Simulation summary

| formula | functional | remark | result |
|---|---|---|---|
| NaNbO3–KSbO3 heterointerface, strained to LSAT (001) | a dielectric-dependent hybrid + spin-orbit coupling | this method failed a lab check: barrier for electrons | conduction band offset (KSbO3 relative to NaNbO3) -1.994 eV |
| GaAs0.9375Sb0.0625–AlAs0.5625P0.4375 heterointerface, strained to GaAs (001) | HSE06 + spin-orbit coupling | - | conduction band offset (AlAs0.5625P0.4375 relative to GaAs0.9375Sb0.0625) -0.066 eV; valence band offset (GaAs0.9375Sb0.0625 relative to AlAs0.5625P0.4375) 0.846 eV; calculated band gap of GaAs0.9375Sb0.0625 1.133 eV; calculated band gap of AlAs0.5625P0.4375 1.914 eV |
| Zn0.875Mg0.125Se–Zn0.875Cd0.125Se heterointerface, strained to GaAs (001) | HSE06 + spin-orbit coupling | - | conduction band offset (Zn0.875Cd0.125Se relative to Zn0.875Mg0.125Se) -0.149 eV; valence band offset (Zn0.875Mg0.125Se relative to Zn0.875Cd0.125Se) -0.130 eV; calculated band gap of Zn0.875Mg0.125Se 2.418 eV; calculated band gap of Zn0.875Cd0.125Se 2.139 eV |
| MgSe0.75Te0.25/ZnSe0.125Te0.875 on InP(110) | HSE06 + spin-orbit coupling | - | conduction band offset (ZnSe0.125Te0.875 relative to MgSe0.75Te0.25) 0.204 eV; valence band offset (MgSe0.75Te0.25 relative to ZnSe0.125Te0.875) -1.137 eV; calculated band gap of MgSe0.75Te0.25 2.843 eV; calculated band gap of ZnSe0.125Te0.875 1.911 eV |
| Al0.5625Ga0.4375As–AlAs0.375P0.625 heterointerface, strained to GaAs (001) | HSE06 + spin-orbit coupling | - | conduction band offset (AlAs0.375P0.625 relative to Al0.5625Ga0.4375As) -0.522 eV; valence band offset (Al0.5625Ga0.4375As relative to AlAs0.375P0.625) 0.461 eV; calculated band gap of Al0.5625Ga0.4375As 1.956 eV; calculated band gap of AlAs0.375P0.625 1.895 eV |
| In0.3125Al0.6875As0.5625P0.4375–In0.1875Ga0.8125As heterointerface, strained to GaAs (001) | HSE06 + spin-orbit coupling | - | conduction band offset (In0.1875Ga0.8125As relative to In0.3125Al0.6875As0.5625P0.4375) -0.324 eV; valence band offset (In0.3125Al0.6875As0.5625P0.4375 relative to In0.1875Ga0.8125As) -0.591 eV; calculated band gap of In0.3125Al0.6875As0.5625P0.4375 1.949 eV; calculated band gap of In0.1875Ga0.8125As 1.035 eV |
| Sr0.5Pb0.5TiO3/KNbO3 on Sr0.5Pb0.5TiO3(001) | a dielectric-dependent hybrid + spin-orbit coupling | this method failed a lab check: barrier for electrons | conduction band offset (KNbO3 relative to Sr0.5Pb0.5TiO3) -0.616 eV |
| YSc0.25In0.75O3–KTaO3 heterointerface, strained to SrTiO3 (001) | a dielectric-dependent hybrid + spin-orbit coupling | this method failed a lab check: barrier for electrons | conduction band offset (KTaO3 relative to YSc0.25In0.75O3) -2.020 eV |